Simulation summary

crystal, space group, case, theory, result
GaCu3O3, #1, -, DFT (r2SCAN), mass density 6.68 g/cc; E_compound − E_competing phases 41 meV/atom
W2InN5, #63, -, DFT (r2SCAN), E_f -0.2 eV per atom
MgCa3Se4, #221, -, hybrid DFT (HSE06), calculated band gap 2.0 eV
RuMnMg2N4, #11, -, DFT (r2SCAN), E_compound − E_competing phases 37 meV/atom; cohesive energy per atom 4.60 eV per atom
PtY2O5, #12, -, DFT (r2SCAN), calculated direct gap E_g^dir 2.13 eV
VNbO5, #62, -, DFT (r2SCAN), mass density 3.60 g/cc; E_compound − E_competing phases 23 meV/atom; cohesive energy per atom 6.31 eV per atom
KCs5AsI3, #12, -, DFT (r2SCAN), mass density 3.66 g/cc; E_compound − E_competing phases 20 meV/atom; cohesive energy per atom 2.32 eV per atom
V3Sb2, C2/m, -, r²SCAN+rVV10, E_f -0.2 eV per atom
Ti2ZnSe4, #227, -, DFT (r2SCAN), V/N 22 A^3/atom
NiO(OH), Cm, -, r²SCAN+U, magnetic moment per atom 0.2 μ_B/atom
Bi2MnSnS6, P-1, -, r²SCAN+rVV10, magnetic moment per atom 0.0 μ_B/atom
KMoO2, R-3m, start: HSE06, spin-polarised G₀W₀@HSE06 (with PBEsol+U's spin-orbit coupling added), G0W0(HSE06) quasiparticle gap including SOC 3.66 eV; energy separation between spin-up and spin-down conduction band minima from one-shot GW on HSE06 with spin-orbit interaction 0.00 eV; E(lowest empty d) − E_CBM (G₀W₀/HSE06 + SOC) 0.00 eV
Ta2ZrC2, #166, -, DFT (r2SCAN), mass density 11.77 g/cc; E_compound − E_competing phases 96 meV/atom; cohesive energy per atom 8.09 eV per atom; density of states at the Fermi level 0.30 per eV per atom
NbMnN, #129, -, DFT (r2SCAN), modulus of rigidity 122 GPa; Young's modulus 305 GPa
Ni2FeGe3, #62, -, DFT (r2SCAN), E_f -0.1 eV per atom
Mn2Cr3 (100) surface, #139, -, r²SCAN+rVV10, WF 3.8 eV